HSE06 with spin-orbit coupling run on Li₃PbTe (space group R3̄m) finished: minimum direct gap minus fundamental gap from HSE06 with spin-orbit coupling = 0.02 eV, E_g(HSE06) − E_g(HSE06+SOC) = 0.18 eV, HSE06 band gap without SOC = 0.28 eV
HSE run on SrLa₂Re₄O₁₂ (space group Pm) finished: largest local moment = 1.26 μ_B, magnetization = 0.00 T, energy of the lowest non-ferromagnetic order relative to the ferromagnetic state = -403 meV per magnetic atom
r²SCAN run on Li10Rh2H7 (space group P-3m1) finished: mass per unit volume = 2.64 g/cm3, formation energy with respect to competing phases = 25 meV/atom, cohesive energy per atom = 2.63 eV/atom, total density of states (TDOS) at E_F = 0.16 per eV per atom
r²SCAN run on Zr5FeAu2 (space group R-3m) finished: volume per atom = 20.0 Å³ per atom
r2SCAN+rVV10 run on MgB4O7 (space group Cc) finished: net magnetization = 0.00 μ_B/atom
r2SCAN, of the electrons alone, at long wavelengths run on Mg₂NbN₃ (space group I4/m) finished: index of refraction (n) = 2.143, birefringence Δn = 0.057
r²SCAN run on Ca₄AuSb₃ (space group P3̄1m) finished: enthalpy of formation = -1.05 eV/atom
r²SCAN run on MoMnAl₂Ge₂ (space group C2) finished: enthalpy of formation = -0.17 eV/atom
r2SCAN+U run on Ru₂VO₄F₂ (space group Pnnm) finished: volume per atom = 10.9 Å³ per atom
r²SCAN run on Ti₂V₃N₅ (space group C2/m) finished: bulk modulus = 276 GPa
r2SCAN+U run on Lu₃NiFe₂O₉ (space group Cc) finished: bulk modulus = 168 GPa
r²SCAN run on BaSrY₂S₅ (space group Pnma) finished: volume per atom = 26.6 Å³ per atom
r²SCAN run on MgMoCo (space group Ama2) finished: theoretical band gap = 0.00 eV
r2SCAN+rVV10 run on Li₁₁MgFe₁₂Se₁₂S₁₂ (space group C2) finished: largest local moment = 3.46 μ_B, energy of the lowest non-ferromagnetic order relative to the ferromagnetic state = -405 meV per magnetic atom
r²SCAN run on YNiB (space group Cmce), spin polarization neglected finished: enthalpy of formation = -0.47 eV/atom
r2SCAN+rVV10 run on RbHg₂Cd₂As₃(001) surface (space group Pmmm) finished: surface energy per unit area = 0.30 J m-2
r²SCAN run on manganese germanium nitride (MnGeN₂) (space group Pmc2₁) finished: net magnetization = 0.00 μ_B/atom
r²SCAN run on Sr₄Ca₄Ti₃Ge₅O₂₄ (space group I4₁/a) finished: enthalpy of formation = -2.86 eV/atom
r²SCAN run on ScCo₂Pt (space group P4mm) finished: volume per atom = 14.4 Å³ per atom
r²SCAN run on Li₃Co₅Pt₈ (space group P4/mmm) finished: mass per unit volume = 14.57 g/cm3, formation energy with respect to competing phases = 64 meV/atom, cohesive energy per atom = 4.91 eV/atom, total density of states (TDOS) at E_F = 0.56 per eV per atom
r²SCAN run on NaYV₂O₆ (space group Pmc2₁) finished: mass per unit volume = 4.88 g/cm3, formation energy with respect to competing phases = 19 meV/atom, cohesive energy per atom = 6.08 eV/atom, total density of states (TDOS) at E_F = 0.16 per eV per atom
GGA-PBEsol run on CrMn₃Ga₂ (space group P4mm) finished: enthalpy of formation = -0.10 eV/atom
r²SCAN run on CrCu11 (space group P2/c) finished: volume per atom = 11.7 Å³ per atom
r²SCAN run on CdTh₅S₄ (space group R3̄m) finished: bulk modulus = 100 GPa